r²SCAN gives CrAu8Al2 (space group C2/m, No. 12) an ωp of 5.63 eV, a Fermi-surface rms average of vF of 8.39 ×10⁵ m/s, an interconnect figure of merit ρλ of 13.7 ×10⁻¹⁶ Ω m², a plasma frequency along the direction where it is lowest of 5.17 eV, a Drude plasma energy (maximum over directions) of 6.05 eV and a resistivity × MFP along the best axis of 12.3 ×10⁻¹⁶ Ω m².